At the rMS-RPBEl level, Si substituting for P (site 5 of 5) in Al6P5Sb (space group P3m1) (1 in 15) shows a theoretical width of the largest electronic gap close to EF of 0.298 eV and a theoretical ε(lowest unoccupied) − ε(highest occupied) of 0.000 eV. At the r²SCAN+D3(BJ) level, a nanosheet of Hf3Zr2S4Se6 (space group Cm) (number of layers: 1) shows a hole effective mass mh* harmonically averaged over directions of 0.221 m0.